First-principles data

With r2SCAN, we obtain for LaFe₂B₆ (Immm) a lanthanum electric field gradient (Vzz) of 16.7 ×10²¹ V/m², a (Vxx − Vyy)/Vzz at the La site of 0.26, a magnitude of the La quadrupole coupling constant of 83.3 MHz, a maximum lanthanum nuclear quadrupole resonance (NQR) frequency of 17.7 MHz, an iron electric field gradient (Vzz) of -4.65 ×10²¹ V/m² and a (Vxx − Vyy)/Vzz at the Fe site of 0.91.

With r2SCAN, we obtain for LaSc₂Co (P4/mmm) a volume-specific absorption cross-section σ_abs/V of a small sphere in H₂O (400–700 nm) of 18 μm²/μm³ and a volume-specific absorption cross-section σ_abs/V of a small sphere in H₂O (700–1350 nm) of 5.0 μm²/μm³.

Calculations on NiB₂S₄O₁₆ (C2/c) with r²SCAN+U yield a mean atomic volume of 11.7 Å^3/atom.

With r²SCAN+rVV10, we obtain for TeSeO (P2₁/m) a me* along b of 0.11 m_e, an electron effective mass at 17° from the normal to the ab plane of 0.49 m_e and an electron effective mass along a direction 17° from [100] of 1.5 m_e.

With r2SCAN, we obtain for CaFe₂As₂ (I4/mmm) a fractional change in magnetic moment per fractional change in volume of 0.58 and a K of 60.1 GPa.

Calculations on As₃Se₂ (R3̄m) with r²SCAN+rVV10 yield an As 4s partial density of states at the Fermi level per eV per As atom of 0.10, an As 4p partial density of states at the Fermi level per eV per As atom of 0.17 and a Se 4p partial density of states at the Fermi level per eV per Se atom of 0.58.

Calculations on Mg3Pt2Zn2 (C2/m) with r2SCAN yield a wavelength of the dip in reflectivity of 450 nm and a reflectivity at the dip of 23 %.

With r2SCAN, we obtain for YPd₂Si (Pnma) an imaginary part of the dielectric constant due to interband transitions at 3 eV of 11 and an imaginary part of the dielectric constant due to interband transitions at 5 eV of 7.3.

Calculations on C₁₃H₉BrN₄ (Cc) with r²SCAN+rVV10 yield an E_hull of 318 meV atom⁻¹, a cohesive energy of 5.17 eV atom⁻¹ and a crystallographic density Dx of 1.73 g/cc.

Calculations on GdCoSi (P4/nmm) with r2SCAN yield a number of 3p electrons per silicon atom in filled states of 3.0 and an occupied Si 3p band center relative to the Fermi level of -3.23 eV.

With r²SCAN+rVV10, we obtain for LaZnBi₂ (I4/mmm) a number of 5d electrons per lanthanum atom in filled states of 2.2, a number of 4f electrons per lanthanum atom in filled states of 0.2, an occupied La 4f band center relative to the Fermi level of -1.51 eV, a number of 3d electrons per zinc atom in filled states of 10, an occupied Zn 3d band center relative to the Fermi level of -8.14 eV and a number of 6s electrons per bismuth atom in filled states of 1.7.

Calculations on Y₄AsP₂ (Cmcm) with r2SCAN yield a nearest-neighbour bond length d(Y–P) of 2.72 Å and a nearest-neighbour bond length d(Y–As) of 2.86 Å.

Calculations on Y₆RuI₁₀ (P1̄) with r²SCAN+rVV10 yield a modulus of rigidity of 14.1 GPa, a Young's modulus E of 34.6 GPa, a Poisson's ratio ν of 0.22, a crystallographic density Dx of 5.05 g/cc, a K of 20.6 GPa and a universal elastic anisotropy (AU) of 0.38.

Calculations on C16H14CdN6S4 (P-1) with r²SCAN+rVV10 yield a conduction-band density-of-states effective mass of 8.7 m_e, an effective density of states in the conduction band at room temperature of 6.4e+20 cm^-3, an energy separation to the next conduction band of 0.24 eV, a hole effective mass mh* of 10 m_e, a DOS effective mass m*_DOS (holes) of 8.1 m_e and an effective valence band density of states (300 K) of 5.7e+20 cm^-3.

With r2SCAN, we obtain for VCo₂Pt₃ (Cmmm) a plasma frequency of 4.16 eV, an rms electron group velocity at EF of 3.62 ×10⁵ m/s, a ρ0 × λ of 12.2 ×10⁻¹⁶ Ω m², a smallest intraband plasma frequency of 3.97 eV, a Drude plasma energy (maximum over directions) of 4.31 eV and a product of bulk resistivity and mean free path (ρ0λ) along the optimal axis of 11.7 ×10⁻¹⁶ Ω m².

Calculations on CsPu(AsO₄)₂ (P3̄) with r²SCAN+U yield an E_hull of 31 meV atom⁻¹ and a crystallographic density Dx of 4.82 g/cc.

With r2SCAN, we obtain for Ca5Ge2Bi (I4/mcm) a fractional change in magnetic moment per fractional change in volume of -0.33 and a K of 40.3 GPa.

Calculations on Sr₂Cu₂ZnAl (Ibam) with r2SCAN yield a volume-specific absorption cross-section σ_abs/V of a small sphere in H₂O (400–700 nm) of 32 μm²/μm³ and a volume-specific absorption cross-section σ_abs/V of a small sphere in H₂O (700–1350 nm) of 4.0 μm²/μm³.

Calculations on Na₂CdBr₂Cl₂ (Cmmm) with r²SCAN+rVV10 yield a VB1–VB2 splitting of 0.47 eV.

With r2SCAN, we obtain for Y₆IrSe₅ (C2/m) a wavelength of the dip in reflectivity of 510 nm and a reflectivity at the dip of 22 %.

With r²SCAN+rVV10, we obtain for Ca₆Sn₂NSe (Fm3̄m) a Bader volume averaged over Ca sites of 15.4 Å^3, a Bader volume averaged over Sn sites of 61.8 Å^3, a Bader volume averaged over N sites of 19.4 Å^3 and a Bader volume averaged over Se sites of 34.1 Å^3.

With r2SCAN, we obtain for Ca₃CuAl₄ (Pmmn) a number of 3d electrons per copper atom in filled states of 9.8, an occupied Cu 3d band center relative to the Fermi level of -3.30 eV, a number of 3p electrons per aluminum atom in filled states of 2.8 and an occupied Al 3p band center relative to the Fermi level of -2.12 eV.

Calculations on Tl₃MnBr₅ (I4/mcm) with r²SCAN+U+rVV10 yield a CBM effective mass of 1.30 m_e.

Calculations on Pd₁₂Cu₆Au (R3̄) with r2SCAN yield a N(EF) of 1.05 per eV per atom.

Calculations on CuInZrTe₃ (P2₁/m) with r²SCAN+rVV10 yield a modulus of rigidity of 12.7 GPa, a Young's modulus E of 33.7 GPa, a Poisson's ratio ν of 0.33, a crystallographic density Dx of 6.40 g/cc, a K of 32.2 GPa and a universal elastic anisotropy (AU) of 5.6.

With r2SCAN, we obtain for Mn₂Pd₆Au (Fmmm) a size of the spin moment per manganese atom with spin-orbit interaction included of 4.16 μ_B.

Calculations on RbCdInBr₆ (P312) with r²SCAN+rVV10 yield a nearest-neighbour bond length d(In–Br) of 2.69 Å, a nearest-neighbour bond length d(Cd–Br) of 2.77 Å and a nearest-neighbour bond length d(Rb–Br) of 3.37 Å.

With r2SCAN, we obtain for RbLiGa₂H₈ (R3̄) a calculated Eg (direct) of 5.78 eV.

Calculations on MoNi₁₂Ga₃ (P4/mmm) with r2SCAN yield an enthalpy of formation of -0.23 eV atom⁻¹.

With r2SCAN, we obtain for YRhPt (Imma) a number of 4d electrons per yttrium atom in filled states of 2.1, an occupied Y 4d band center relative to the Fermi level of -2.91 eV, a number of 4d electrons per rhodium atom in filled states of 8.3, an occupied Rh 4d band center relative to the Fermi level of -2.58 eV, a number of 5d electrons per platinum atom in filled states of 8.9 and an occupied Pt 5d band center relative to the Fermi level of -3.86 eV.

With r²SCAN shifted to the HSE06 gap, we obtain for Na₂PtH₈ (C2/m) a threshold energy for direct absorption of 1 per micrometer of 5.69 eV, a calculated E_onset − Eg of 0.17 eV, a threshold energy for direct absorption of 10 per micrometer of 5.76 eV, a direct absorption coefficient at 589 nm of 0.00 per μm and an ideal PCE at 0.5 μm absorber thickness (direct transitions only) of 0.0 %.

With r2SCAN, we obtain for MnAu₇In₂Sb₂ (I4/mmm) a N(EF) of 0.41 per eV per atom.